First-principles data

Mo5VTi2 in No. 139; vdW-DF2; density of states N(E) averaged over approximately EF ± 0.4 eV 1.026 states/eV per atom
AlPd3La2Si4 in No. 115, neutral Si_Pd (5-fold site), cell size N_atoms = 30; r²SCAN+SOC; density of states N(E) averaged over approximately EF ± 0.4 eV 0.297 states/eV per atom
tetragonal perovskite strontium hafnium oxide, Ru_Hf, 1-in-6 replacement; PBEsol; substitution energy 7.9 eV
Pd14CrTe in No. 123, neutral V_Pd (site 4 of 5), 32-atom supercell, elemental reference states; MACE-MPA-0 (machine-learned potential); defect formation enthalpy ΔHf 0.8 eV
Ag3Al4 in R-3m, (0001) surface, 15.2 Å film; v2-sregTM; vacuum work function 4.7 eV
D03 Fe3Ge (110) surface, 6.0 Å thick; PBEsol+DMFT; largest local d moment surviving at long times in the paramagnet 2.359 Bohr magnetons; instantaneous d-shell moment (maximum over sites) 2.625 Bohr magnetons
Sn2Ge13Si in P3m1, neutral Sn-on-Ge antisite (site 9 of 13), 48-atom cell; vdW-DF-cx; calculated HOMO-LUMO energy gap ΔEHL 0.000 eV
LiMoOsAl in F-43m; PBEsol+DMFT; largest local d moment surviving at long times in the paramagnet 0.027 Bohr magnetons; instantaneous d-shell moment (maximum over sites) 1.745 Bohr magnetons; m*/m_band 1.059
Mg2ZnSi in Amm2, (010) surface, 5.8 Å film; WC; vacuum work function 3.7 eV
Cd2HgZn3Se6 in P3m1, Sb substituting for Cd (site 2 of 2), 12.5% Sb; r²SCAN; lattice parameter along the a axis 4.154 angstrom; cell length c 20.98 angstrom; average bond length at the dopant site (4 nearest neighbors) 2.809 angstrom; relative change in mean atomic volume 1.134 %
In5AlP4As2 in Pm, neutral Al-on-P antisite (site 4 of 4), 24-atom cell; HSE06; calculated largest gap near EF 0.387 eV; calculated HOMO-LUMO energy gap ΔEHL 0.000 eV
InAu2Th, (110) slab, with a thickness of about 12 Å; HSE06; calculated energy gap 0.0 eV
ZrY2Sb3 (100) surface in No. 139, 8.5 Å thick; PBEsol; density of states N(E) averaged over approximately EF ± 0.2 eV 0.538 states/eV per atom
ordered In1.5Al0.5NAs in No. 6; HSE06; density of states N(E) averaged over approximately EF ± 0.4 eV 0.062 states/eV per atom
CuIn in C2/m, Pb substituting for In (next to 6 Cu and 6 In), 1 in 15; PBEsol; substitution energy 0.8 eV
Ga2Rh2Y in No. 129; PBEsol; E_f -0.8 eV per atom